Computed values

Compound	Symmetry	Case	Theory	Remark	Result
α-quartz SiO2	P3221	As on Si's site next to a vacancy of O, net spin 0 μB at charge +1 and 1 μB at charge 0, in a metastable form at charge 0	DD-r2SCAN	one vibration describes it poorly; from an extrapolated curve; such values missed their lab check	SHR in charge state 0, from the geometry of charge state +1 230
β-trisilicon tetranitride	-	Cd atom occupying a Si lattice site (Cd(Si)), overall spin moment 1 μB when the defect charge is +1, 2 μB when it is 0	HISS	the spin is unsure; a lower electronic state was found; one vibration describes it poorly; such values missed their lab check	SHR in charge state +1, from the geometry of charge state 0 8.7; effective vibrational quantum ħΩ at charge +1 along the generalized coordinate Q between charge states +1 and 0 88 meV; SHR in charge state 0, from the geometry of charge state +1 110; effective vibrational quantum ħΩ at charge 0 along the generalized coordinate Q between charge states +1 and 0 38 meV; emission bandwidth at 0 K for electron capture by a center of charge +1 0.83 eV
baddeleyite-type hafnium(IV) oxide	-	H-H pair (H(i)–H(i)), overall spin moment 0 μB when the defect charge is 0, 1 μB when it is -1	hybrid DFT (HSE06)	one charge is never the lowest (negative U); one vibration describes it poorly; from an extrapolated curve; such values missed their lab check	SHR in charge state -1, from the geometry of charge state 0 15